DFT results

Task: estimate the r²SCAN+rVV10 result for wurtzite AlN with Li on 8.33% of the cation sites and Si on 16.7% of the cation sites (stress-free, one quasi-random Al36Si8Li4N48 cell, lowest unconstrained path found for polarization reversal in 48 formula units) (remark: not checked against measurements).
Answer: switching barrier 92.2 meV per formula unit

Task: estimate the HSE06 on r²SCAN+rVV10 geometries result for Hf$_{0.5}$Zr$_{0.5}$O$_2$ (polar orthorhombic Pca2₁) doped with Be on 3.12% of the cation sublattice and charge-balanced by vacancies on 1.56% of O sites ((111) epitaxial film, 0% biaxial strain, alloy modeled by one Zr$_{16}$Hf$_{15}$BeO$_{63}$ SQS, polarization reversal of 32 formula units along the lowest path found without constraints) (remark: not checked against measurements).
Answer: switching barrier 30.9 meV per formula unit

Q: What does PBEsol give for polar orthorhombic (Pca21) Hf0.5Zr0.5O2 with Ba on 3.12% of the cation sites and compensating vacancies on 1.56% of the O sites ((001) film at -2% biaxial strain, one quasi-random Zr16Hf15BaO63 cell, lowest unconstrained path found for polarization reversal in 32 formula units) (remark: not checked against measurements)?
A: The switching barrier is 28.1 meV per formula unit.

Task: estimate the PBEsol result for HfO$_2$ (polar orthorhombic Pca2₁) doped with Gd on 12.5% of the cation sublattice and charge-balanced by vacancies on 3.12% of O sites (biaxially strained (0%) (111) film, single Hf$_{28}$Gd$_4$O$_{62}$ SQS, coherent polarization reversal by exchange of the polar and nonpolar spacer layers) (remark: not checked against measurements).
Answer: switching barrier 48.2 meV per formula unit, energy of the reversed state relative to the start, with the dopants left in place 44.2 meV per formula unit and spontaneous polarization (half the charge switched along c) 42.6 μC/cm²